Simulation summary

NbCoSi (R-3m, No. 166) by r²SCAN => lattice constant a 3.832 Å, lattice constant c 21.38 Å, density 6.592 g/cm³, mean distance to the nearest neighbour 2.398 Å, mean distance from Nb to its 10 nearest neighbours 2.745 Å
Ca2Mg6Y (P6/mmm, No. 191) by r²SCAN => lattice constant a 9.144 Å, lattice constant c 3.480 Å
Ti2AlC MAX phase (P63/mmc, No. 194), Pb(Ti) defect, 1-in-16 replacement by r²SCAN => lattice constant a 3.073 Å, lattice constant c 13.83 Å, mean distance from the doped site to its 3 nearest neighbours 2.523 Å, change in volume per atom 2.036 %
Tl5F3Br2 (C2/m, No. 12), S(Br) defect, 16.7% S-doped by GGA-PBEsol => lattice constant a 14.36 Å, lattice constant b 4.261 Å, lattice constant c 9.845 Å, mean distance from the doped site to its 7 nearest neighbours 3.131 Å, change in volume per atom -5.713 %
SrY2S3 (P-3m1, No. 164), Se(S) defect (next to 6 Y), 1-in-12 replacement by r²SCAN => lattice constant a 4.022 Å, lattice constant c 9.916 Å, mean distance from the doped site to its 6 nearest neighbours 2.853 Å, change in volume per atom 1.127 %
Si4CGe3 (P-4m2, No. 115), As(Ge) defect (site 1 of 2), 1-in-12 replacement by r²SCAN => lattice constant a 3.706 Å, lattice constant c 10.54 Å, mean distance from the doped site to its 4 nearest neighbours 2.380 Å, change in volume per atom -0.099 %
NiAs-type TiS, Se(S) defect, 6.25% Se-doped by r²SCAN => lattice constant a 3.279 Å, lattice constant c 6.434 Å, mean distance from the doped site to its 6 nearest neighbours 2.554 Å, change in volume per atom 1.015 %
HfTa3V8 (P3m1, No. 156) by r²SCAN => lattice constant a 5.092 Å, lattice constant c 8.114 Å